Calculated properties

Q: What does r²SCAN+rVV10 give for a PtCoO2(01-12) (R-3m)/Nb2AlC(10-10) (P63/mmc) junction?
A: The separation work is 2.32 J m-2, the closest atomic contact across the interface is 2.07 Å and the work function of PtCoO2 minus that of Nb2AlC is 0.825 eV.

Q: What does r²SCAN+rVV10 with HSE06 band edges give for CaAgP(10-10) (P-62m) on top of Al2O3(0001) (R-3c)?
A: The valence-band edge of CaAgP above that of Al2O3 is 5.07 eV and the conduction-band edge of CaAgP above that of Al2O3 is -2.99 eV.

Task: estimate the r²SCAN+rVV10 result for a Ta(110) (Im-3m)/GaN(11-20) (P63mc) junction, coincidence cell 2.
Answer: closest atomic contact across the interface 2.06 Å and interfacial dipole shift 0.833 eV

Q: What does HSE06 + spin-orbit coupling give for GaAs0.875Sb0.125/MgS on GaAs(110) (remark: this method failed a lab check: barrier for electrons)?
A: The conduction-band edge of MgS above that of GaAs0.875Sb0.125 is 0.550 eV.

Task: estimate the r²SCAN+rVV10 result for a Cd(0001) coating on C-terminated WC(0001) (tungsten carbide structure).
Answer: ideal work of separation (W_sep) 2.06 J m-2, work of adhesion W_ad (at most 2γ_metal) 0.919 J m-2, equilibrium contact angle 0 ° and interlayer distance at the interface 2.00 Å

Q: What does r²SCAN+rVV10 give for a SnO(001) (P4/nmm)/BaSiN2(010) (Cmce) junction?
A: The separation work is 0.347 J m-2, the closest atomic contact across the interface is 3.77 Å and the interfacial dipole shift is 2.12 eV.

Task: estimate the r²SCAN+rVV10 result for P-6m2 WC(10-10) on Pnma LaYO3(001), fit 3.
Answer: closest atomic contact across the interface 1.43 Å

Q: What does r²SCAN+rVV10 give for a BaO2(001) (I4/mmm)/SrTiO3(100) (Pm-3m) junction?
A: The separation work is 1.73 J m-2, the closest atomic contact across the interface is 2.02 Å and the interfacial dipole shift is -0.764 eV.

Q: What does r²SCAN+rVV10 with HSE06 band edges give for CdSe(10-10) (P63mc) on top of Ag2BaGeS4(001) (I-42m)?
A: The valence-band edge of CdSe above that of Ag2BaGeS4 is -0.328 eV and the conduction-band edge of CdSe above that of Ag2BaGeS4 is -0.497 eV.

Task: estimate the a dielectric-dependent hybrid + spin-orbit coupling result for the interface of LaSc0.75Al0.25O3 with Ba0.5Ca0.5Zr0.25Hf0.75O3 (substrate: SrZr0.75Sn0.25O3(001)) (remark: this method failed a lab check: barrier for electrons).
Answer: conduction-band edge of Ba0.5Ca0.5Zr0.25Hf0.75O3 above that of LaSc0.75Al0.25O3 -0.833 eV

Q: What does r²SCAN+rVV10 with HSE06 band edges give for RbTbS2(0001) (R-3m) on top of Sb2TeSe2(0001) (R3m) (remark: 4f levels left out)?
A: The valence-band edge of RbTbS2 above that of Sb2TeSe2 is 0.733 eV and the conduction-band edge of RbTbS2 above that of Sb2TeSe2 is 3.35 eV.

Task: estimate the r²SCAN+rVV10 with HSE06 band edges result for MgV2O6(001) (C2/m) on top of TiO2(101) (P42/mnm).
Answer: valence-band edge of MgV2O6 above that of TiO2 -1.53 eV and conduction-band edge of MgV2O6 above that of TiO2 -0.921 eV

Task: estimate the r²SCAN+rVV10 result for Fm-3m Au(111) on Fd-3m LaNi2(111).
Answer: closest atomic contact across the interface 2.65 Å and work function of Au minus that of LaNi2 1.82 eV

Q: What does r²SCAN+rVV10 with HSE06 band edges give for 1L-MoSe2/Mg(10-10) (remark: this method failed a lab check: a barrier's change between two contacts, against spectra)?
A: The electron Schottky barrier is 0.494 eV and the hole Schottky barrier is 1.31 eV.

Q: What does r²SCAN+rVV10 with HSE06 band edges give for ZnAl2O4(111) (Fd-3m) on top of MgAl2C2(0001) (P-3m1)?
A: The valence-band edge of ZnAl2O4 above that of MgAl2C2 is -3.11 eV and the conduction-band edge of ZnAl2O4 above that of MgAl2C2 is 0.399 eV.

Q: What does r²SCAN+rVV10 give for a PbTiO3(210) (P4mm)/CaHBr(001) (P4/nmm) junction?
A: The separation work is 0.580 J m-2, the closest atomic contact across the interface is 2.33 Å and the interfacial dipole shift is -0.236 eV.